Calculated properties

amorphous InGaZnO<sub>4</sub> (a-InGaZnO<sub>4</sub>), Zn atom (bonded to 5 O; 3.91 Å from the defect) at an O vacancy holding two H (charge 0; as two H on metals; the missing O was bonded to 3 In and 1 Ga; nearest metals Ga at 1.7 Å, In at 2.1 Å, In at 2.3 Å, In at 2.6 Å and Zn at 3.4 Å); HSE06 on r2SCAN geometries (remark: such values missed their lab check; a learned potential made the glass); ⁶⁷Zn quadrupolar coupling constant C_Q: 13.4 MHz
Cr(CO)<sub>6</sub> on hydroxylated monoclinic HfO<sub>2</sub>(-111) with 2.3 terminal and 2.3 bridging OH per nm², coverage 0.76 per nm², intact; r2SCAN+rVV10 (remark: a bond of the surface opens); shortest interfacial O-Hf bond, adsorbate O to substrate Hf: 2.11 Å; shortest interfacial C-O bond, adsorbate C to substrate O: 1.28 Å; length of the shortest O-H···O H-bond, measured from the surface H atom to the acceptor: 2.04 Å; maximum adsorption-induced C–O bond length change: 0.177 Å; maximum adsorption-induced Cr–C bond length change: 0.173 Å
methylated amorphous SiO<sub>2</sub> as a model for SiOCH, with 2.8 Si–CH<sub>3</sub> nm⁻² and 1.4 OH nm⁻², reaction O-H* + HBpin → O-B(pin)* + H2 (HBpin = pinacolborane), 1.45 nm² cell; rev-vdW-DF2//r2SCAN+rVV10 (remark: not checked against measurements; one patch of a glass that a learned potential made; the slab may have a lower form); ΔE, separated reactants → adsorbed products: -1.26 eV; reaction energy between isolated reactants and isolated products: -1.17 eV; ΔE<sub>des</sub> (gaseous product): 0.09 eV
reaction CH<sub>3</sub>CNCH<sub>3</sub>* + O* → CH<sub>3</sub>NCCH<sub>2</sub>* + OH* on the Ru(10-11) surface; r2SCAN+rVV10//rev-vdW-DF2 (remark: the same calculation in rev-vdW-DF2 missed its lab check); ΔE‡ from the separately adsorbed reactants: 1.19 eV